DFT results

## ZnO (space group P63mc, hexagonal), Hg on Zn's site at the I2 stacking fault on (0001), charge 0
r2SCAN results
net atomic charge of Hg from Bader analysis, site nearest the fault plane: 0.91 e
nearest-neighbour distance of Hg at the site closest to the fault plane: 2.22 Å
Bader charge on Hg in the bulk-like region far from the fault: 0.92 e
Hg nearest-neighbour distance far from the fault plane: 2.227 Å
relaxation volume at a bulk-like site far from the fault plane: 9.4 Å³